First-principles data

[DFT-r2SCAN] tetragonal (P42/nmc) Hf0.5Zr0.5O2 with Tb on 12.5% of the cation sites and compensating vacancies on 3.12% of the O sites, stress-free, one quasi-random Hf14Zr14Tb4O62 cell (remark: not checked against measurements; the tetragonal cell is distorted, and is tetragonal only on average; nearer to cubic than to tetragonal): shortest lattice parameter of the pseudocubic cell = 5.132 Å, middle pseudocubic lattice parameter = 5.145 Å, length of the longest pseudocubic cell edge = 5.152 Å
[DFT-r2SCAN] amorphous phase of InGaZnO4 (3 K/ps quench), O atom (bonded to 1 In, 2 Ga and 1 Zn; 3.57 Å from the defect) at an O vacancy (charge 0; the missing O was bonded to 1 In, 1 Ga and 2 Zn; nearest metals Zn at 1.4 Å, Zn at 1.7 Å, In at 2.3 Å, Ga at 2.7 Å and Ga at 3.1 Å) (remark: not checked against measurements; a learned potential made the glass; includes a lasting rearrangement of the glass; with the core hole its sign may differ): initial-state O 1s core-level binding energy shift relative to the O average in the defect-free film = 0.49 eV, ΔEB(O 1s, initial state) with respect to the same site in the defect-free cell = 0.02 eV
[DFT-r2SCAN] a-InGaZnO (In:Ga:Zn = 2:1:2), O atom (bonded to 2 In and 1 Zn; 2.76 Å from the defect) at interstitial H (charge -1; as H on metal; nearest metals Zn at 1.7 Å, Zn at 1.7 Å, In at 2.7 Å, In at 3.2 Å and Zn at 3.4 Å) (remark: not checked against measurements; a learned potential made the glass; usually not the lowest form at this charge; without the cell's charged background, about 0.2 eV higher per unit of positive charge; with the core hole its sign may differ): initial-state O 1s core-level binding energy shift relative to the O average in the defect-free film = -0.54 eV, ΔEB(O 1s, initial state) with respect to the same site in the defect-free cell = -0.04 eV
[DFT-r2SCAN] amorphous gallium-zinc oxide (1:5 Ga:Zn), O atom (bonded to 3 Zn; 1.79 Å from the defect) at interstitial H (charge -1; as a hydroxyl; nearest metals Ga at 2.4 Å, Zn at 2.5 Å, Zn at 2.5 Å, Zn at 2.6 Å and Zn at 3.0 Å) (remark: not checked against measurements; a learned potential made the glass; it may ionize in a larger cell; metals trap two of the electrons, and in HSE06 such forms are almost never as stable as charge +1; includes a lasting rearrangement of the glass; without the cell's charged background, about 0.2 eV higher per unit of positive charge; with the core hole its sign may differ): initial-state O 1s core-level binding energy shift relative to the O average in the defect-free film = -0.17 eV, ΔEB(O 1s, initial state) with respect to the same site in the defect-free cell = 0.34 eV
[DFT-r2SCAN] layered hexagonal (held flat) AlN with Mg on 25% of the cation sites and Ta on 12.5% of the cation sites, stress-free, one quasi-random Al30Mg12Ta6N48 cell (remark: not checked against measurements): total energy difference with respect to the wurtzite phase = 62.9 meV per formula unit
[DFT-r2SCAN] a-InGaZnO (In:Ga:Zn = 2:1:1), In atom (with a share of the trapped electrons; neighbours O at 2.14, 2.21, 2.25 and 2.40 Å; nearest metal Ga at 2.89 Å; 1.68 Å from the defect) at an O vacancy (charge 0; the missing O was bonded to 2 In and 1 Ga; nearest metals Ga at 1.6 Å, In at 1.7 Å, In at 2.2 Å, Zn at 3.8 Å and In at 3.9 Å) (remark: not checked against measurements; a learned potential made the glass; with the core hole its sign may differ): initial-state In 1s core-level binding energy shift relative to the In average in the defect-free film = 0.62 eV, ΔEB(In 1s, initial state) with respect to the same site in the defect-free cell = 0.62 eV
[r2SCAN+rVV10] wz-ZnS with a cation-site Cd concentration of 25%, σ = 0, monodomain, single SQS configuration, Zn36Cd12S48: e33 (clamped-ion) = -0.71 C/m², e33, ionic part = 1.01 C/m², clamped-ion C33 = 171 GPa
[optB88-vdW//r2SCAN+rVV10] a-SiO2 slab with 4.1 surface OH per nm², MoF6 adsorbed on a full inhibitor layer of trimethoxy(propyl)silane (bound by Si(nPr)(OMe)3 + H* → SiC5H13O2* + CH4O; 2.8 per nm²), 1.45 nm² periodic slab model (remark: not checked against measurements; one patch of a glass that a learned potential made; the slab has a lower form): molecular E_ads, negative for exothermic adsorption = -0.38 eV